Calculated properties

Hf2ZrCB2 [P3m1] / r²SCAN / near-Fermi-level density of states (DOS, window half-width ≈ 0.4 eV): 0.381 states/eV per atom
ordered ThNBr0.5Cl0.5 [P4mm], 1/1 superlattice / PET-MAD-S 1.6 (machine-learned potential) / G_VRH: 40.36 GPa / Young's modulus (Voigt–Reuss–Hill average): 99.88 GPa / highest Γ-point phonon frequency of the simulation cell: 578.1 cm⁻¹ / ν_H: 0.237 / polycrystalline P-wave velocity: 3.790 km/s / v_t (polycrystal): 2.224 km/s
ordered Hf0.5Zr0.5SnO4 [P-1], 1/1 superlattice / r²SCAN / conduction-band effective mass: 0.43 m_0
ordered W0.5Mo0.5S2 [P-6m2] / AM05 (remark: doubtful: it includes the strain energy of another functional's geometry) / E_f: -0.8 eV atom⁻¹
Au / PW91 / Drude plasma energy ħω_p averaged over directions: 8.822 eV / product of resistivity and electron mean free path, averaged over directions: 8.759 10⁻¹⁶ Ω m² [measured: plasma energy = 9.03 eV]
TiWCo4Al2 [P4/mmm], 2 + 2 superlattice / EAM (force field) / cell volume per atom: 14 A^3/atom
WSSe, two-dimensional (2D) nanosheet, 2L, θ = 180°, S-over-hollow registry / HSE06 / calculated bandgap energy: 1.6 eV
PtO2, two-dimensional (2D) nanosheet, two monolayers stacked with a 180° twist, oxygen above deeper-lying oxygen / PBE+D3(BJ) / adhesion energy between the two layers: 0.414 J m⁻²
HfCo2Ge [P4/mmm] / MACE-MPA-0 (machine-learned potential) / C44: 56.66 GPa / highest Γ-point phonon frequency of the simulation cell: 189.4 cm⁻¹
PbCl2, two-dimensional (2D) nanosheet, 2L, parallel orientation, Cl eclipsing Cl / LDA / IP: 7.2 eV
BiSnSbTe4, two-dimensional (2D) nanosheet, parallel-stacked bilayer, Te on top of Sb / rev-vdW-DF2 (remark: doubtful) / electron affinity: 4.5 eV
Ni3Co3Ru2 [P-4m2] / r2SCAN+rVV10 / total magnetic moment per atom: 1.4 μ_B/atom
NiPdMnFe [Pmmm] / LAK / total magnetic moment per atom: 2.0 μ_B/atom
WS2, sheet / PBEsol0 / calculated lowest direct band-gap energy E_dir: 2.958 eV
Fe2Sb2PS [Pm] / LDA / E_f: -0.3 eV atom⁻¹
2H-MnBaO3 [P63/mmc] / TASK (remark: not the ground state) / total magnetic moment per atom: 0.6 μ_B/atom
ZrSeTe, two-dimensional (2D) nanosheet, 2L, θ = 180°, Te-over-hollow registry / LDA (remark: doubtful: the smearing may have much effect on the result) / IP: 5.6 eV
ordered SnSe0.5S0.5 [Pmc21], 1/1 superlattice / LDA / cell volume per atom: 25 A^3/atom
ordered Hf0.5Zr0.5STe0.5Se0.5 [P3m1], 2/2 superlattice / PBE+D3(BJ) / crystal density: 6.248 g/cm³ / mean NN distance: 2.623 Å / unit-cell edge length a: 3.698 Å
ordered In0.5Ga0.5S0.5Se0.5, two-dimensional (2D) nanosheet, 2L, θ = 180°, S atop Ga / HSE06@PBE / calculated bandgap energy: 2.0 eV
TiSe2, two-dimensional (2D) nanosheet, two monolayers stacked with a 180° twist, selenium above selenium / HSE06 / calculated bandgap energy: 1.2 eV
SnZrS4 [P2/m] / PBE+D3(BJ) / cell volume per atom: 22 A^3/atom
ordered TiTa0.5Nb0.5Ru2 [P4/mmm], 1/1 superlattice / MACE-MPA-0 (machine-learned potential) / G_VRH: 65.36 GPa / Young's modulus (Voigt–Reuss–Hill average): 178.1 GPa / C11: 346.6 GPa / C12: 129.1 GPa / C13: 178.7 GPa / C33: 277.7 GPa
GeBiSbS4, two-dimensional (2D) nanosheet / HSE03 / calculated lowest direct band-gap energy E_dir: 0.627 eV
ordered In0.5Ga0.5S, two-dimensional (2D) nanosheet, 2L, θ = 180°, S-over-hollow registry / r²SCAN / calculated lowest direct band-gap energy E_dir: 1.895 eV
PtSSe, two-dimensional (2D) nanosheet / HSE06 / calculated bandgap energy: 2.3 eV
ordered In0.5Al0.5N [Pmn21] / HSE06@PBE / calculated bandgap energy: 2.0 eV [measured: In0.5Al0.5N (alloy, wurtzite, P63mc): optical gap = 2.56 eV (film, sputtered on sapphire, degenerate n-type 10^20-10^21 cm-3, Burstein-Moss shifted)]
GaP / GLLB-SC (remark: doubtful) / conduction-band effective mass: 0.32 m_0 [measured: electron mass = 0.35 m_e (zincblende)]
SnSe2, two-dimensional (2D) nanosheet / PBE+D3(BJ) / unit-cell edge length a: 3.825 Å / mean NN distance: 2.728 Å / thickness t measured between outermost atomic centres: 3.203 Å
InS, sheet / PBE+D3 / calculated lowest direct band-gap energy E_dir: 1.950 eV
hexagonal Na3Bi [P63/mmc] / revPBE+D3 (remark: doubtful: it includes the strain energy of another functional's geometry) / E_f: -0.3 eV atom⁻¹ [measured: formation enthalpy = -190.5 kJ/mol]
ZrCl, two-dimensional (2D) nanosheet, 2L, parallel orientation, Cl eclipsing Cl / LDA / adhesion energy between the two layers: 0.115 J m⁻²